Simulation summary

1. Sc4GaAlN2 (P-6m2): r2SCAN meta-GGA optical dielectric constant (real part, 633 nm) 3.9, ε_2 at 633 nm 12
2. Ba3TlI2 (#71): r2SCAN+rVV10 optical dielectric constant (real part, 633 nm) 1.2, ε_2 at 633 nm 7.0
3. Pt5YCa4 (#123): r2SCAN meta-GGA optical dielectric constant (real part, 633 nm) -15, ε_2 at 633 nm 13
4. PtFeW2 (#139): r2SCAN meta-GGA optical dielectric constant (real part, 633 nm) -5.7, ε_2 at 633 nm 29
5. In4Rh3 (#166): r2SCAN meta-GGA optical dielectric constant (real part, 633 nm) -7.0, ε_2 at 633 nm 15
6. PtBa2Ge3 (#69): r2SCAN meta-GGA optical dielectric constant (real part, 633 nm) 1.9, ε_2 at 633 nm 9.5
7. Sc4C2O (#166): r2SCAN meta-GGA optical dielectric constant (real part, 633 nm) 7.1, ε_2 at 633 nm 5.2
8. La3Pd2Zn4 (C2/m): r2SCAN meta-GGA optical dielectric constant (real part, 633 nm) -11, ε_2 at 633 nm 8.8